Simulation summary

| crystal | system | method | remark | length of the N atom's shortest bond, to O (charge state +3) [Å] | intrinsic atomic orbital (IAO) charge of the N atom (charge state +3) [e] |
|---|---|---|---|---|---|
| V_O–N complex near the a-Al2O3/a-InGaZnO4 interface | in the amorphous Al2O3, 0.6 Å away from interface 1 | HSE06 hybrid DFT | one site in one model; the defect moves or rebonds away from this site; its depth differs with its charge | 1.410 | -0.27 |